Simulation summary

[DFT-r2SCAN] NbMo2WIr8Al4 [I4/mmm]: formation energy from the elements = -0.75 eV per atom
[DFT-r2SCAN] Au5Cu2Ni2 [Imm2] (remark: doubtful: it includes the strain energy of another functional's geometry): formation energy from the elements = 0.05 eV per atom